* CuAuO₄F₂ (C2, No. 5), nanosheet, 2 layers: PBE+D3(BJ) mean NN distance 1.630 angstrom, distance between the outermost atomic planes 6.335 angstrom, mean interlayer distance 4.233 angstrom
* ordered Ge₀.₅Sn₀.₅O₂ (Cmmm, No. 65): HSE06@PBE computed direct gap Eg,dir 2.853 eV
* NbTi3O8 (Cmmm), In substituting for Ti (site 1 of 2), 1 in 6: GGA-PBEsol cell length a 6.583 angstrom, b 6.651 angstrom, lattice parameter c 6.020 angstrom, avg. dopant–NN distance (6 neighbors) 2.132 angstrom, relative variation of the volume per atom 2.733 %
* (010)-oriented NiFe₂ surface (Immm, No. 71), 8.4 Å film: GGA-PBEsol work function 4.54 eV
* Li3Sb (Pm-3m), (111) surface, 7.1 Å film: DFT-LDA density of states within about 0.2 eV of the Fermi energy 0.455 states/eV per atom
* Zr₅C₂N₃ (R-3m, No. 166): GGA-PBE density of states within about 0.4 eV of the Fermi energy 0.261 states/eV per atom
* ordered Sn₀.₅Ge₀.₂₅Si₀.₂₅O₂ (P2/m, No. 10), neutral Sn-on-Si antisite defect (Sn_Si), 48-atom cell, from the pure elements: PET-OMat-S+D3(BJ) (machine-learned potential) ΔEf 2.48 eV
* Si₂CGe (P3m1, No. 156): GFN1-xTB (tight binding) density of states within about 0.4 eV of the Fermi energy 0.175 states/eV per atom
* ordered NaTa₀.₂₅Nb₀.₇₅O₃ (Im-3m, No. 229): SevenNet-0 (machine-learned potential) (remark: doubtful: the cell and its end members may not have kept one structure) excess enthalpy over a mechanical mixture of Pm-3m NaTaO₃ and Pm-3m NaNbO₃ 0.618 meV/atom
* (100)-oriented CrCsCl₃ surface (C2/m, No. 12), 12.4 Å film: GGA-PBEsol (remark: not the ground state) highest spin moment of any atom 3.306 μ_B
* ordered Sc₀.₅In₀.₃₇₅Al₀.₁₂₅N (Cm, No. 8): PET-MAD-S 1.6+D3(BJ) (machine-learned potential) formation energy -1.30 eV per atom
* (100)-oriented Nb₄CN₂ surface (I-4m2, No. 119), 8.8 Å film: GGA-PBE (remark: doubtful: it includes the strain energy of another functional's geometry) specific surface energy 1.67 J m⁻²
* SnNi₃ (P6₃/mmc, No. 194), neutral Ni-on-Sn antisite defect (Ni_Sn), 24-atom cell: GGA-PBE (remark: doubtful) density of states within about 0.4 eV of the Fermi energy 1.061 states/eV per atom, spin polarization P close to the Fermi level -14.52 %
* NiAg, (110) film, about 8 Å thick, with Cu for the outermost Ag: GGA-PBEsol mean NN distance 2.450 angstrom, distance between the outermost atomic planes 6.347 angstrom, shortest interatomic distance between a substituted site and the remainder of the film 2.355 angstrom
* CdBe₃O₄ (Pm, No. 6), Ag on the Cd site (Ag_Cd), 1 in 4: MACE-MPA-0+D3(BJ) (machine-learned potential) substitutional energy 1.85 eV
* AlScO₃ (R3c, No. 161): r²SCAN (remark: doubtful: it includes the strain energy of another functional's geometry) formation energy -3.52 eV per atom